MACE-MPA-0 (machine-learned potential) predicts that a neutral zinc monovacancy (V_Zn) in Ba4Mg3Zn (space group P4/mmm) (vs. pure elements, 32 atoms/cell) has an E_f of 0.56 eV.

r2SCAN+rVV10 predicts that a (11-20) slab of Co3Pd2Ni3 (space group R3m) (d_slab = 3.8 Å) has a N(E) within ~0.2 eV of E_F of 0.878 states/eV per atom and a largest local magnetic moment (spin contribution) of 2.196 μB.

DFT-HSE06 predicts that an yttrium substitutional on lanthanum (Y_La) (15-fold site) in La2Zn5Sn (space group P21/m) (sublattice concentration 1/8) (remark: doubtful: it includes the strain energy of another functional's geometry) has an energy of substitution of 0.11 eV.

DFT-PBEsol predicts that an iron substitutional on ruthenium (Fe_Ru) (site 2 of 2) in six-layer hexagonal BaRuO3 (sublattice concentration 1/6) has a N(E) within ~0.4 eV of E_F of 0.517 states/eV per atom, a spin polarization around the Fermi energy of 1.72 %, a net spin magnetization integrated over the cell of 5.966 μB and a largest local magnetic moment (spin contribution) of 3.413 μB.

vdW-DF3-opt2 gives a (11-20) slab of Li3YAs2 (space group P-3m1) (d_slab = 12.6 Å) (remark: doubtful: it includes the strain energy of another functional's geometry) a surface energy of 1.03 J m⁻².

DFT-r2SCAN gives HfSnGe2O8 (space group Cmmm) an average electron effective mass of 0.30 m_e.

SevenNet-0 (machine-learned potential) predicts that Mg3Y3PdCu2 (space group P-62m) has a Hill-averaged shear modulus G_H of 11.45 GPa, a Hill Young's modulus E_H of 32.30 GPa, an elastic constant C11 of 71.99 GPa, an elastic constant C12 of 49.40 GPa, an elastic constant C13 of 57.76 GPa and an elastic constant C33 of 68.03 GPa.

PBEsol+DMFT gives Ba2NiP (space group R3m) a max. long-lived d moment (PM state) of 0.057 μB, a largest equal-time local magnetic moment of any d shell of 0.902 μB and a quasiparticle mass enhancement 1/Z of 1.087.

DFT-PBEsol predicts that a thin (110)-oriented layer of MgZr2Pt (with a thickness of about 12 Å) has a N(E) within ~0.2 eV of E_F of 0.733 states/eV per atom.

PBEsol+DMFT predicts that a tungsten substitutional on niobium (W_Nb) in Cr2TaNbC4 (space group R-3m) (sublattice concentration 1/4) has a max. long-lived d moment (PM state) of 1.239 μB and a largest equal-time local magnetic moment of any d shell of 2.204 μB.

DFT (LDA) gives the (10-10) surface of Ti6In2O (space group P-3m1) (10.2 Å film) a work function of 4.33 eV.

DFT-r2SCAN gives a neutral tin-on-silver antisite defect (Sn_Ag) (12-fold site) in Ag5InSn (space group P4/mmm) (supercell size: 28 atoms) an average nearest-neighbor outward relaxation at the defect site of 0.047 Å and a maximum change in position of a host atom of 0.061 Å.

DFT-r2SCAN predicts that the (100) surface of Y2Ag2Sn (space group P4/mbm) (3.8 Å film) has a theoretical band gap of 0.00 eV.

r2SCAN+SOC gives an arsenic substitutional on titanium (As_Ti) in anti-CdI2-type Ti2O (space group P-3m1) (sublattice concentration 1/18) an energy of substitution of 1.17 eV.

rVV10 gives a bismuth substitutional on niobium (Bi_Nb) (4-fold site) in Nb5Si3 (space group Fmmm) (sublattice concentration 1/20) (remark: doubtful: it includes the strain energy of another functional's geometry) an energy of substitution of 5.74 eV.

BEEF-vdW gives a (110) slab of Ta2Nb2CrN5 (space group I4mm) (d_slab = 6.5 Å) (remark: not the ground state) a magnetization M of 0.30 μ_B/atom.

rev-vdW-DF2 gives a neutral indium-on-platinum antisite defect (In_Pt) in BaPt4In (space group F-43m) (supercell size: 24 atoms) a N(E) within ~0.4 eV of E_F of 0.374 states/eV per atom.

r2SCAN+rVV10 predicts that a zirconium substitutional on titanium (Zr_Ti) (site 1 of 2) in SrTi4O8 (space group R-3m) (sublattice concentration 1/8) has an energy of substitution of -0.19 eV.

MACE-MPA-0 (machine-learned potential) predicts that Co4Pt5Ni4 (space group I4/m) has a lowest optical phonon frequency at Γ (imaginary shown as negative) of 79.69 1/cm.

DFT-r2SCAN predicts that Cd substituting for In in BaCu2In (space group R-3m) (1 in 8) has an energy of substitution of 0.50 eV.

DFT-PBEsol predicts that LuPtAl (space group Pnma) has a N(E) within ~0.4 eV of E_F of 0.461 states/eV per atom.

r2SCAN+rVV10 predicts that a (100) slab of Mn2ZrGe2 (space group I4/mmm) (d_slab = 7.5 Å) has a magnetization M of 1.50 μ_B/atom.

DFT-HSE06 predicts that a neutral B-on-Hg antisite in HgB2SnO6 (space group R-3) (40-atom cell) has a theoretical maximum bandgap in the neighbourhood of the Fermi energy of 3.248 eV and a theoretical energy gap between occupied and unoccupied states of 0.000 eV.

DFT-r2SCAN gives InAlPSb (space group Pmc21) an a-axis lattice constant of 4.194 Å, a length of lattice vector b of 7.366 Å and a unit-cell edge length c of 7.025 Å.

DFT-PBEsol predicts that a (100) slab of RhCo5Ni2 (space group Pmmn) (d_slab = 8.1 Å) has a work function of 5.15 eV.

r2SCAN+rVV10 gives a neutral sulfur monovacancy (V_S) (site 1 of 2) in Sn4AsSeS2 (space group P2/m) (vs. pure elements, 32 atoms/cell) an E_f of 1.57 eV.

DFT-HSE06 gives a neutral P vacancy (site 1 of 2) in Y4P3Se (space group I4/mmm) (32-atom cell) a N(E) within ~0.4 eV of E_F of 0.220 states/eV per atom.

WC predicts that FrLiAg2S2 (space group C2/m) (remark: doubtful) has an average electron effective mass of 0.53 m_e.

DFT-r2SCAN gives In2GaAs2Sb (space group P-3m1) (remark: without LO-TO splitting) a highest phonon wavenumber at q = 0 (without LO–TO splitting) of 146 1/cm.

SG4 predicts that a neutral Se vacancy in CaLaSe2 (space group I41/amd) (32-atom cell, from the pure elements) (remark: doubtful: it includes the strain energy of another functional's geometry) has an E_f of 4.56 eV.

PET-MAD-S 1.6 (machine-learned potential) predicts that Rb2Na4AsP (space group Pmm2) has a volume of 30.2 Å³/atom.

DFT (LDA) predicts that Zr2Pd3PtSi4 (space group C222) has a N(E) within ~0.4 eV of E_F of 0.522 states/eV per atom.